We ran r²SCAN+rVV10 on orthorhombic Pd7Se4(100) deposited on tetragonal Ba3SiO5(001) and found that its interfacial dipole shift is 3.34 eV.

We ran r²SCAN+rVV10 on monoclinic Bi2In4S9(001) deposited on rhombohedral BiAlO3(11-20) and found that its interfacial dipole shift is 0.70 eV.

We ran r²SCAN+rVV10 on MAX-phase Ti2AlN(0001) deposited on α-BiTaO4(100) and found that its interfacial dipole shift is 1.54 eV.

We ran r²SCAN+rVV10 on tetragonal InGaP2(001) [zincblende (100)] deposited on tetragonal ZnSnP2(100), fit 2 and found that its potential step due to the interface dipole is 0.59 eV.

We ran r²SCAN+rVV10 on the 2D heterostructure phosphorene/PbBi2Te4 and found that its dipole-induced potential step at the interface is 0.052 eV.

We ran r²SCAN+rVV10 on C2/m NbAs2(20-1) on Cm B4C(010) and found that its interfacial dipole shift is 0.08 eV.

We ran r²SCAN+rVV10 on tetragonal AgLaOS(001) deposited on orthorhombic SrZrO3(010) and found that its interfacial dipole shift is 0.87 eV.

When Pnma Ca2Ge(100) on P213 RuSi(100) is calculated with r²SCAN+rVV10, the interfacial dipole shift is -2.44 eV.

When tetragonal Mo5Si3(100) deposited on α-ZnAl2S4(100) is calculated with r²SCAN+rVV10, the interfacial dipole shift is -1.45 eV.

When cubic SiGe(110) deposited on tetragonal HgCdTe2(100) [zincblende (110)] is calculated with r²SCAN+rVV10, the interfacial dipole shift is 0.45 eV.

When cubic CdS(110) deposited on cubic CdSe(110) is calculated with r²SCAN+rVV10, the interfacial dipole shift is -0.01 eV.

When Fd-3m LuRh2(110) on Ia-3 In2O3(110) is calculated with r²SCAN+rVV10, the interfacial dipole shift is -0.13 eV.

We ran r²SCAN+rVV10 on tetragonal Ni2B(110) deposited on cubic Ge(111) and found that its interfacial dipole shift is 0.62 eV.

We ran r²SCAN+rVV10 on Fd-3m Ge(110) on F-43m AlP(110) and found that its potential step due to the interface dipole is 0.19 eV.

When the 2D heterostructure MgAl2S4/MoSe2 is calculated with r²SCAN+rVV10, the dipole-induced potential step at the interface is -0.093 eV.

When R-3c NaNO3(0001) on C2/c ZnSiO3(100) is calculated with r²SCAN+rVV10, the interfacial dipole shift is 0.74 eV.